## InPdTa (Cmcm)
MS0 results
remark: doubtful: it includes the strain energy of another functional's geometry
heat of formation: -0.2 eV/atom

## MgHfPd2 (Fm-3m)
SevenNet-0 (machine-learned potential) results
heat of formation: -0.7 eV/atom